tetragonal Rh2FeSc3 (space group No. 123) by PET-OMat-S (machine-learned potential) → E_form -0.7 eV per atom
SrHfPd2 (space group P4/mmm) by r2SCAN → E_form -0.6 eV per atom
hexagonal Ir2Si (space group No. 189) by HSE06 → E_form -0.4 eV per atom
orthorhombic ordered Mg0.5Hg0.5S0.75Te0.25 (space group No. 65) by PBEsol → E_form -0.6 eV per atom
rhombohedral CuLiSc2O4 (space group No. 166), 1 + 1 superlattice by LDA (remark: doubtful: it includes the strain energy of another functional's geometry) → E_form -3.0 eV per atom
rhombohedral BeMg3STe3 (space group No. 160) by TM → E_form -0.8 eV per atom
rhombohedral MoTaC2 (space group No. 160) by RPA@r2SCAN (remark: doubtful: it includes the strain energy of another functional's geometry) → E_form -0.3 eV per atom
tetragonal CuMgCa (space group No. 129) by AM05 (remark: doubtful: it includes the strain energy of another functional's geometry) → E_form 0.0 eV per atom
monoclinic Ba4AsSbBr2 (space group No. 10) by r2SCAN → E_form -1.9 eV per atom
orthorhombic Ga5Ni2La (space group No. 71) by PBEsol → E_form -0.6 eV per atom
tetragonal In4NP2Sb (space group No. 115) by SevenNet-l3i5 (machine-learned potential) → E_form 0.0 eV per atom
MgAg5 (space group P-62m) by r2SCAN → E_form -0.1 eV per atom